DFT results

bismuth nickelate (BiNiO3) (space group #146) was studied in r2SCAN+U, where its magnetic moment per atom equals 0.00 Bohr magnetons per atom.

BaBe2As2 (space group #140) was studied in r²SCAN, where its magnetic moment per atom equals 0.00 Bohr magnetons per atom.

Cs2MgRu(CN)6 (space group Fm-3m) was studied in r2SCAN+rVV10, where its magnetic moment per atom equals 0.00 Bohr magnetons per atom.

KTiF3 (space group I4/mcm) was studied in r2SCAN+rVV10 (remark: the magnetic order is undecided), where its magnetic moment per atom equals 0.00 Bohr magnetons per atom.

NaCu3HfSe4 (space group P-43m) was studied in HSE, where its magnetic moment per atom equals 0.00 Bohr magnetons per atom.

Within GGA-PBE, KSb(AsO4)2 (space group P-3m1) is found to have a magnetic moment per atom of 0.00 Bohr magnetons per atom.

MgZnB2O5 (space group #2) was studied in r2SCAN+rVV10, where its magnetic moment per atom equals 0.00 Bohr magnetons per atom.

Within HSE, monoclinic perovskite PrNiO3 (remark: 4f moments left out) is found to have a magnetic moment per atom of 0.00 Bohr magnetons per atom.

Li2PbO2 (space group #31) was studied in r²SCAN, where its magnetic moment per atom equals 0.00 Bohr magnetons per atom.

Within r²SCAN, MnPtCl6 (space group #225) is found to have a magnetic moment per atom of 0.00 Bohr magnetons per atom.

Within r2SCAN+rVV10, Cs2NaMnCl6 (space group I4/mmm) is found to have a magnetic moment per atom of 0.40 Bohr magnetons per atom.

NaBaAs (space group #189) was studied in r²SCAN, where its magnetic moment per atom equals 0.00 Bohr magnetons per atom.

ScTi2MnRu4 (space group #141) was studied in r²SCAN, where its magnetic moment per atom equals 0.00 Bohr magnetons per atom.

SrCaHf2O6 (space group #146) was studied in PBE0, where its magnetic moment per atom equals 0.00 Bohr magnetons per atom.

Pb2OI2 (space group #11) was studied in r2SCAN+rVV10, where its magnetic moment per atom equals 0.00 Bohr magnetons per atom.

Within r2SCANh, triclinic silver dimolybdate is found to have a magnetic moment per atom of 0.00 Bohr magnetons per atom.